BaFe2HfO6 (R-3c, No. 167) / PBE+U / computed gap between occupied and unoccupied bands at the sampled k-points (may overestimate the band gap, reported as 0 below 0.1 eV) 2.91 eV
Ni12Al4C (P4/mmm) / DFT (PBE) / computed gap between occupied and unoccupied bands at the sampled k-points (may overestimate the band gap, reported as 0 below 0.1 eV) 0.00 eV